Formula; Space group; Method; Result
monoclinic Ba2SbSnAs; P2_1/m; DFT-r2SCAN; formation energy -1.01 eV/atom
trigonal Ti2Mn4Al3; P-3m1; PET-OMat-S (machine-learned potential); lowest optical phonon at the zone centre (negative if imaginary) 138.4 cm⁻¹